a mean-field microkinetic model on rev-vdW-DF2 (worse than guessing on published processes) predicts that thermal ALD of Ti5Si3 on Si/Ti-terminated Ti5Si3(0001) using TiF4 and then SiH3N(CH3)2 (doses: 10 Pa for 2 s then 100 Pa for 10 s, with 5 s purges) (remark: this model missed its lab check; some by-products' volatility is assumed; no growth of Ti5Si3; that may be false, as this functional puts deposition too far uphill) has a net Si gain per ALD cycle at a substrate temperature of 100 °C of 0.00 atoms/nm² and a net Ti gain per ALD cycle at a substrate temperature of 100 °C of 0.00 atoms/nm².
a mean-field microkinetic model on rev-vdW-DF2 (worse than guessing on published processes) predicts that thermal ALD of ZrSi2 on Si-terminated ZrSi2(021) (axes c < a < b) from ZrCl4, then SiH3N(CH3)2 (doses: 10 Pa for 2 s then 100 Pa for 10 s, with 5 s purges) (remark: this model missed its lab check; some by-products' volatility is assumed; saturation is unsure, as dense layers rebuild the surface; no growth of ZrSi2, with solid C favoured; that may be false, as this functional puts deposition too far uphill) has a net Si gain per ALD cycle at a substrate temperature of 200 °C of 0.00 atoms/nm², a net Zr gain per ALD cycle at a substrate temperature of 200 °C of 0.00 atoms/nm², a net Si gain per ALD cycle at a substrate temperature of 300 °C of 0.00 atoms/nm², a net Zr gain per ALD cycle at a substrate temperature of 300 °C of 0.00 atoms/nm², a net Si gain per ALD cycle at a substrate temperature of 400 °C of 0.043 atoms/nm² and a net Zr gain per ALD cycle at a substrate temperature of 400 °C of 0.021 atoms/nm².
a mean-field microkinetic model on rev-vdW-DF2 (worse than guessing on published processes) predicts that thermal ALD TiSi2 on an Si-terminated C49-TiSi2 (021) substrate (a < c < b axis convention), with an Ti(N(CH3)2)4 dose followed by a SiH2I2 dose (doses: 10 Pa for 2 s then 100 Pa for 10 s, with 5 s purges) (remark: this model missed its lab check; the model has no sink for the precursor's carbon, so any that stays limits growth; some by-products' volatility is assumed; no growth of TiSi2, with solid TiN favoured; that may be false, as this functional puts deposition too far uphill) has a net Si gain per ALD cycle at a substrate temperature of 100 °C of 0.00 atoms/nm² and a net Ti gain per ALD cycle at a substrate temperature of 100 °C of 0.00 atoms/nm².
a mean-field microkinetic model on optB88-vdW//rev-vdW-DF2 (worse than guessing on published processes) predicts that thermal ABC-type ALD of CoSi (A = Co2(CO)8, B = Si2Cl6, C = H2) on Co/Si-terminated CoSi(100) (doses: 10 Pa for 2 s then 100 Pa for 10 s then 100 Pa for 10 s, with 5 s purges) (remark: this model missed its lab check; growth from the precursor alone may be false; the model has no sink for the precursor's carbon, so any that stays limits growth; self-limited growth, off the film's composition, with solid SiO2 favoured) has a net Si gain per ALD cycle at a substrate temperature of 100 °C of 0.00 atoms/nm².